Computed values

Task: estimate the r2SCAN+rVV10 result for AlIn$_{2}$BiSe$_{6}$ in C2/c, #15.
Answer: principal component of the electric field gradient at the bismuth site -9.71 ×10²¹ V/m², (V$_{xx}$ − V$_{yy}$)/V$_{zz}$ at the Bi site 0.74, absolute value of eQV_zz/h at the bismuth nucleus 99.1 MHz, highest-frequency Bi NQR line 15.8 MHz, principal component of the electric field gradient at the indium site -12.9 ×10²¹ V/m² and (V$_{xx}$ − V$_{yy}$)/V$_{zz}$ at the In site 0.56